Computed values

With r²SCAN+D3(BJ), we obtain for C16H10ZnN4S4 in C2, #5 (+1% biaxial strain in the (010) plane) a maximum first-shell H–neighbour separation r_max of 1.083 angstrom and a strain perpendicular to the (010) plane of -0.714 %.

With PBEsol, we obtain for Ga5N2PSb2 in R3m, #160 an average volume per atom of 19.4 A^3/atom.